CsMg4PAs2 (P4/mmm), neutral P interstitial, 32-atom cell, from the pure elements
functional: SCAN+rVV10
remark: doubtful: it includes the strain energy of another functional's geometry
defect formation energy: 1.97 eV

Ga2BN2As (Imm2)
functional: DFT-LDA
electron effective mass: 0.18 m_0

FeSb2O6 (100) (P42/mnm), 4.7 Å thick film
functional: r2SCAN meta-GGA
avg. NN distance rNN: 1.936 Å
separation of the film's two opposite outermost atomic planes: 4.262 Å
shortest interatomic contact: 1.896 Å

CaAu2Si2, (100) film, about 11 Å thick, with Ag for the outermost Au
functional: DFT-LDA
E_vac − EF: 4.50 eV

Ca4Ir (Pm-3m), neutral Ca vacancy (12-fold site), 40-atom cell
functional: DFT (PBEsol)
density of electronic states g(E) within roughly 0.4 eV on either side of the Fermi level: 0.655 states/eV per atom

Sn3Ge2Se10 (P-1), neutral vacant selenium site (Va_Se) (site 4 of 5), supercell size: 30 atoms, reference: pure elements
functional: r²SCAN+D3(BJ)
defect formation energy: 1.44 eV

PdCd (110) (P4/mmm), 6.4 Å thick film
functional: DFT (PBEsol)
surface energy: 1.24 J/m2

Sr2CdAs2 (Cmc21), neutral Sr vacancy (5-fold site), 30-atom cell, from the pure elements
functional: HSE06 hybrid DFT
remark: doubtful: it includes the strain energy of another functional's geometry
defect formation energy: 5.10 eV

orthorhombic AgCNS (Pnnm), Mo substituting for Ag, 1 in 8
functional: AM05
remark: doubtful: it includes the strain energy of another functional's geometry
energy of substitution: 2.72 eV

InAl2B2As5 (Cm), cadmium at the aluminum position (Cd_Al) (site 2 of 2), 1 in every 6 substituted
functional: HSE06 hybrid DFT
energy of substitution: 1.72 eV

HfPt2S3Se3 (P3m1), Te substituting for Se (site 2 of 3), 1 in 12
functional: r²SCAN+D3(BJ)
unit-cell edge length a: 3.649 Å
c-axis length: 16.52 Å
average distance from the impurity site to the 3 nearest atoms: 2.856 Å
volume change per atom: 0.844 %

Y4Ir7Ge6 (Im-3m)
functional: MS-PBEl
density of electronic states g(E) within roughly 0.4 eV on either side of the Fermi level: 0.372 states/eV per atom